Within r2SCAN, CaZnSi (C2/m) (in the CaZnAl lattice) is found to have an electron-phonon coupling constant λ of 0.399 and an electrons' mean free path at 300 K of 7.056 nm. AgAl5 (C2/m) (on the lattice of NiAl5) was studied in PBEsol, where its electron-phonon coupling constant λ equals 0.353 and its electrons' mean free path at 300 K equals 16.46 nm. W₃NbC₄ (Amm2) was studied in r2SCAN, where its electron-phonon coupling constant λ equals 0.382 and its electrons' mean free path at 300 K equals 8.409 nm. SrLaSi₂ (Cmcm) was studied in r2SCAN, where its electron-phonon coupling constant λ equals 0.328 and its electrons' mean free path at 300 K equals 5.756 nm. ScHfCo₄ (F4̄3m) was studied in r2SCAN, where its electron-phonon coupling constant λ equals 0.312 and its electrons' mean free path at 300 K equals 3.422 nm. TaVSi (Imma) was studied in r2SCAN, where its electron-phonon coupling constant λ equals 0.441 and its electrons' mean free path at 300 K equals 3.764 nm. NbSiAs (P4/nmm) (biaxially strained by -3% in the (110) plane, cell otherwise fixed) was studied in PBEsol, where its electron-phonon coupling constant λ equals 0.175 and its electrons' mean free path at 300 K equals 14.56 nm. Within r2SCAN, Ta₆PtAg (Pm3̄) (remark: doubtful) is found to have an electron-phonon coupling constant λ of 1.849 and an electrons' mean free path at 300 K of 1.079 nm. Within r2SCAN, TaTiMo2P4 (Amm2) is found to have an electron-phonon coupling constant λ of 0.240 and an electrons' mean free path at 300 K of 8.433 nm. Within r2SCAN, RuNiGaAl (Pmmm) is found to have an electron-phonon coupling constant λ of 0.111 and an electrons' mean free path at 300 K of 32.92 nm. Within r2SCAN, Mg₂RuGa (Imm2) is found to have an electron-phonon coupling constant λ of 0.265 and an electrons' mean free path at 300 K of 10.29 nm. Zn₂Y (Fd3̄m) was studied in r2SCAN, where its electron-phonon coupling constant λ equals 0.503 and its electrons' mean free path at 300 K equals 4.587 nm. Within r2SCAN, Ag (Fm3̄m) is found to have an electron-phonon coupling constant λ of 0.141 and an electrons' mean free path at 300 K of 49.45 nm. When Ag (Fm-3m) is measured, the electron–phonon coupling constant is 0.13 (recommended thermodynamic lambda). Ni₂CuIn₃ (Cmmm) was studied in r2SCAN, where its electron-phonon coupling constant λ equals 0.194 and its electrons' mean free path at 300 K equals 17.40 nm. Within PBEsol, BaCu2Si (Pmmn) (on the lattice of BaNi2Si) is found to have an electron-phonon coupling constant λ of 0.453 and an electrons' mean free path at 300 K of 6.207 nm. Within PBEsol, Ca₂Pd₂In (Immm) (in the Ca₂Pd₂Ag lattice) is found to have an electron-phonon coupling constant λ of 0.277 and an electrons' mean free path at 300 K of 10.72 nm.